Computed values

BiO₅Tl₂ in C2/c, #15, -1.5% uniaxial strain parallel to [100] | PBEsol | cell volume per atom: 15 A^3/atom
AlInNbZr in P4mm, #99 | r2SCAN | D_calc: 7.032 g/cm3 | average distance from each atom to its closest neighbor: 2.907 angstrom | cell parameter a: 3.003 angstrom | unit-cell edge length c: 8.535 angstrom | mean bond length between the Nb site and its 12 nearest neighbours: 2.975 angstrom
cubic N₄Si₃, +0.8% uniaxial strain parallel to [110] | HSE06+BSE | BSE refractive index at 589 nm: 2.268 [lab value: unstrained N4Si3 (amorphous): refractive index 2 (at 1060 nm, 298 K)]
ordered ZnSiSb₀.₅P₀.₅As in C2, #5 | PET-OMAD-S (machine-learned potential) (remark: without LO-TO splitting) | highest optical phonon frequency at Γ: 446 cm⁻¹
AsZn₄ in Pm-3m, #221 | HSE06 | calculated band-gap energy: 0.0 eV
CrPt2Zn in P4/mmm | PBEsol | electronic DOS in a window of about ±0.4 eV centered on the Fermi energy: 0.676 states/eV per atom | highest spin magnetic moment among all atomic sites: 2.129 Bohr magnetons
ordered BeS₀.₅Se₀.₅ in I-42d, #122, (100) biaxial strain, ε = -1% | r2SCAN (remark: doubtful) | conduction-band effective mass: 0.35 m_e
ordered AlP₀.₅Sb₀.₅ in I-42d, #122, -0.8% uniaxial strain parallel to [100] | M06-2X (remark: doubtful: the step to a band edge, which was taken from another method's bands, may not hold here) | calculated band-gap energy: 3.7 eV
Ag₂Ga₂La₃NiSn in Ima2, #46 | r2SCAN | cell volume per atom: 23 A^3/atom
MgMnSe₂ in P-4m2, #115, (001) biaxial strain, ε = +2% | LDA | calculated band-gap energy: 0.6 eV
Si in Ia-3 | LDA (remark: without LO-TO splitting) | highest optical phonon frequency at Γ: 466 cm⁻¹ [lab value: Si (Fd-3m): highest zone-centre phonon 520 cm⁻¹ (Raman scattering)]
HISTi in R3m, #160 | rVV10 | E_f: -0.9 eV atom⁻¹
hexagonal close-packed Ar | HSE06+D3 | cell parameter a: 3.929 angstrom | D_calc: 1.546 g/cm3 | average distance from each atom to its closest neighbor: 3.929 angstrom [lab value: a = 3.76, c = 6.141 Å (hcp, below -189.40 C); Ar (solid, Fm-3m): density 1.66 g/cm³ (solid state)]
Ag₃Br₈Cu in R-3m, #166, under 1 GPa | r2SCAN | volumetric change: -2.145 %
Pt2Ge2TeSe in P21, +2% uniaxial strain along [010] | HSE06 | cell parameter a: 6.126 angstrom | lattice parameter b: 6.278 angstrom | unit-cell edge length c: 6.130 angstrom | D_calc: 10.46 g/cm3 | average distance from each atom to its closest neighbor: 2.519 angstrom | shortest Te–neighbor distance in the first coordination shell: 2.621 angstrom
La3Ni2Sn7 in Cmmm | GAM | electronic DOS in a window of about ±0.4 eV centered on the Fermi energy: 0.483 states/eV per atom